DFT results

With DFT-r2SCAN, we obtain for Cs2MgF4 (I4/mmm) a computed least direct gap of 7.48 eV.
Calculations on Ca7SeBr12 (R-3) with r2SCAN+rVV10 yield a computed least direct gap of 4.70 eV.
With DFT-HSE06, we obtain for Mn3SiO4F2 (Pnma) a computed least direct gap of 4.06 eV.
Calculations on TaNb2WSe8 (Imm2) with DFT-HSE06 yield a computed least direct gap of 0.39 eV.
With DFT-HSE06, we obtain for TlYBi2O6 (R3) a computed least direct gap of 3.81 eV, a computed band gap with spin-orbit coupling of 3.50 eV and a computed least direct gap with spin-orbit coupling of 3.63 eV.
Calculations on Cs2NiVS4 (C2/c) with r2SCAN+rVV10 yield a computed least direct gap of 0.58 eV.
With r2SCAN+U, we obtain for KMgFe(PO4)2 (P2_1/c) a computed least direct gap of 2.88 eV.
Calculations on AgBi2O3F (P2_1/m) with DFT-HSE06 yield a computed least direct gap of 2.88 eV, a computed band gap with spin-orbit coupling of 2.30 eV and a computed least direct gap with spin-orbit coupling of 2.65 eV.
Calculations on CsNiO2 (C2/c) with DFT-HSE06 yield a computed least direct gap of 3.27 eV.
With DFT-HSE06, we obtain for NaAgCeCl6 (P-31c) a computed least direct gap of 2.11 eV, a computed band gap with spin-orbit coupling of 1.95 eV and a computed least direct gap with spin-orbit coupling of 1.95 eV.
With DFT-HSE06, we obtain for RbVCl3 (P63/mmc) a computed least direct gap of 4.41 eV.
With DFT-HSE06, we obtain for C8H8Br4 (P2_1/c) a computed least direct gap of 4.47 eV and a computed band gap with spin-orbit coupling of 4.40 eV.